Simulation summary

At the r²SCAN level, a (100) slab of SbO(SO4) [P-1] (O-terminated, with S, O, 2 O and O beneath) shows a depth of empty surface states below the conduction band minimum of 0.14 eV and a scalar surface stress ½ Tr f (positive if tensile) of 1.3 N/m.
According to HSE06, a potassium dopant on a barium site in Li2Ba2SbAs [P-6m2] has a charge-state transition level (0/-1) referenced to the VBM of 0.01 eV and a charge-state transition level (0/-1) under the CBM of 1.33 eV.